First-principles data

crystal	system	functional	remark	result
amorphous In-Ga mixed oxide with a molar In-to-Ga ratio of 1:1	O vacancy (charge +1; the missing O was bonded to 2 In and 1 Ga; nearest metals In at 2.1 Å, In at 2.3 Å, Ga at 3.3 Å, In at 3.4 Å and In at 3.6 Å)	HSE06 on r2SCAN geometries	not checked against measurements; a learned potential made the glass; it may ionize in a larger cell; this form is never the stable one in HSE06	In, Ga and H hyperfine-induced ESR width (SD of the full spectrum about its centre) 522.0 mT; rms EPR linewidth ΔB_rms (whole pattern, In, Ga and H hyperfine structure, top-contributing nucleus left out) 58.6 mT; participation ratio (PR) of the spin density as a fraction of a roughly 180-atom cell 0.031
amorphous In-Zn mixed oxide with a molar In-to-Zn ratio of 1:1	O vacancy (charge +1; the missing O was bonded to 1 In and 2 Zn; nearest metals Zn at 1.8 Å, In at 2.0 Å, Zn at 2.3 Å, Zn at 3.4 Å and Zn at 3.5 Å)	HSE06 on r2SCAN geometries	not checked against measurements; a learned potential made the glass; this form is never the stable one in HSE06	In, Ga and H hyperfine-induced ESR width (SD of the full spectrum about its centre) 355.8 mT; rms EPR linewidth ΔB_rms (whole pattern, In, Ga and H hyperfine structure, top-contributing nucleus left out) 3.7 mT; participation ratio (PR) of the spin density as a fraction of a roughly 160-atom cell 0.041
amorphous Ga-Zn mixed oxide with a molar Ga-to-Zn ratio of 1:1	O vacancy (charge +1; the missing O was bonded to 2 Ga and 1 Zn; nearest metals Zn at 1.9 Å, Ga at 2.1 Å, Ga at 2.3 Å, Ga at 3.2 Å and Zn at 3.2 Å)	r2SCAN	not checked against measurements; a learned potential made the glass; it may ionize in a larger cell; this form is never the stable one in HSE06	In, Ga and H hyperfine-induced ESR width (SD of the full spectrum about its centre) 7.3 mT; rms EPR linewidth ΔB_rms (whole pattern, In, Ga and H hyperfine structure, top-contributing nucleus left out) 6.3 mT; participation ratio (PR) of the spin density as a fraction of a roughly 160-atom cell 0.062
a-InGaZnO (In:Ga:Zn = 3:1:2)	interstitial H (charge 0; as H on metal; nearest metals Zn at 1.7 Å, In at 1.9 Å, In at 2.8 Å, Zn at 2.9 Å and Zn at 3.0 Å)	r2SCAN	not checked against measurements; a learned potential made the glass; the structure isn't a minimum in HSE06; this form is never the stable one in HSE06	In, Ga and H hyperfine-induced ESR width (SD of the full spectrum about its centre) 15.3 mT; rms EPR linewidth ΔB_rms (whole pattern, In, Ga and H hyperfine structure, top-contributing nucleus left out) 11.1 mT; participation ratio (PR) of the spin density as a fraction of a roughly 170-atom cell 0.065